Computed values

Q: What does ωB97M-V/SMD//B3LYP-D4 with no outer waters give for [Ge(C3H2O4)2(H2O)2] dissolved in water (octahedral, singlet, ligand bound by 4 carboxyl O; ligand, in any protonation state: malonate)?
A: The partial charge on Ge from IAO population analysis is 1.72 e, the mean intrinsic atomic orbital charge per malonate ligand is -1.14 e, the average H2O ligand charge (IAO) is 0.28 e and the partial charge on the most positive H atom from intrinsic atomic orbital analysis is 0.462 e.

Task: estimate the ωB97M-V/SMD//B3LYP-D4 with no outer waters result for aqueous [Ge(HO2)(OH)3(H2O)] (trigonal bipyramidal, singlet, ligand bound by 1 O, protonated at O; ligand, in any protonation state: peroxide).
Answer: partial charge on Ge from IAO population analysis 1.75 e, intrinsic atomic orbital (IAO) charge of the HO2 ligand -0.55 e, average OH ligand charge (IAO) -0.46 e, net IAO charge on the coordinated water molecule 0.17 e and partial charge on the most positive H atom from intrinsic atomic orbital analysis 0.438 e

Task: estimate the ωB97M-V/SMD//B3LYP-D4 with no outer waters result for the aqueous species GeCl2(OH)3⁻ (TBP geometry, singlet).
Answer: partial charge on Ge from IAO population analysis 1.51 e, average IAO charge per Cl ligand -0.55 e, average OH ligand charge (IAO) -0.47 e and partial charge on the most positive H atom from intrinsic atomic orbital analysis 0.401 e

Q: What does ωB97M-V/SMD//B3LYP-D4 with no outer waters give for [Ge(C6H6O7)(OH)2(H2O)] dissolved in water (trigonal bipyramidal, singlet, ligand bound by 1 alcohol O and 1 carboxyl O, protonated at carboxyl O ×2; ligand, in any protonation state: citrate)?
A: The partial charge on Ge from IAO population analysis is 1.75 e, the intrinsic atomic orbital charge on the citrate ligand is -1.11 e, the average OH ligand charge (IAO) is -0.44 e, the net IAO charge on the coordinated water molecule is 0.24 e and the partial charge on the most positive H atom from intrinsic atomic orbital analysis is 0.455 e.

Task: estimate the ωB97M-V/SMD//B3LYP-D4 with no outer waters result for the aqueous species GeF3⁻ (trigonal-pyramidal geometry, singlet state).
Answer: partial charge on Ge from IAO population analysis 0.96 e and average IAO charge per F ligand -0.65 e

Task: estimate the ωB97M-V/SMD//B3LYP-D4 with no outer waters result for [Ge(C2H3O2)(C2H4O2)(OH)3] dissolved in water (trigonal bipyramidal, singlet, ligand bound by 2 carboxyl O, protonated at carboxyl O; ligand, in any protonation state: acetate).
Answer: partial charge on Ge from IAO population analysis 1.74 e, intrinsic atomic orbital (IAO) charge of the C2H3O2 ligand -0.52 e, intrinsic atomic orbital (IAO) charge of the C2H4O2 ligand 0.12 e, average OH ligand charge (IAO) -0.45 e and partial charge on the most positive H atom from intrinsic atomic orbital analysis 0.415 e

Task: estimate the ωB97M-V/SMD//B3LYP-D4 with no outer waters result for aqueous [Ge(C2H5O2)(OH)3] (tetrahedral, singlet, ligand bound by 1 alcohol O, protonated at alcohol O; ligand, in any protonation state: ethylene glycol).
Answer: partial charge on Ge from IAO population analysis 1.76 e, intrinsic atomic orbital charge on the ethylene glycol ligand -0.38 e, average OH ligand charge (IAO) -0.46 e and partial charge on the most positive H atom from intrinsic atomic orbital analysis 0.417 e

Task: estimate the ωB97M-V/SMD//B3LYP-D4 with no outer waters result for [GeF4(OH)2]²⁻ in aqueous solution (oct., spin mult. 1).
Answer: partial charge on Ge from IAO population analysis 1.80 e, average IAO charge per F ligand -0.66 e, average OH ligand charge (IAO) -0.57 e and partial charge on the most positive H atom from intrinsic atomic orbital analysis 0.383 e